Formula	Symmetry	Theory	VB1–VB2 splitting [eV]
BaPbSi2O6	Cmcm	r2SCAN	0.00
Li3SmDy2S6	C2/m	r2SCAN	0.09
C12H10ClN3O4	P-1	r²SCAN+rVV10	0.38
NaTlF2	P4/nmm	r²SCAN+rVV10	0.46
Cs3CaPb2Cl9	P-3m1	r²SCAN+rVV10	1.30
K2Zn3F8	C2/m	r2SCAN	0.24
Lu2Ge2O7	P-1	r2SCAN	0.00
KSnF5	C2/c	r2SCAN	0.00
SrHgGeS4	Ama2	r²SCAN+rVV10	0.06
C11H18CdO10	P-1	r²SCAN+rVV10	0.01
SrSnTe2	P4/mmm	r²SCAN+rVV10	1.34
α-RbN3	I4/mcm	r2SCAN	0.20
Na2DyWO4(PO4)	Ibca	r2SCAN	0.00
NaGaCl3	P21/c	r²SCAN+rVV10	0.03
BaSeS	Cccm	r²SCAN+rVV10	0.15
BaPt4P6	C2/c	r2SCAN	0.21
CsTcO4	Pnma	r2SCAN	0.00
MgInAlSe4	I-4	r²SCAN+rVV10	0.00
BaCe2ZnN4	Cmcm	r2SCAN	0.00
alpha-BaCu4S3	-	r2SCAN	0.00
Li2CaZrCl8	P-1	r²SCAN+rVV10	0.06
Na6WN4	P63mc	r2SCAN	0.00
C12H13N2O8V	P-1	r²SCAN+rVV10	0.00
Rb2CuP	Cmcm	r²SCAN+rVV10	0.44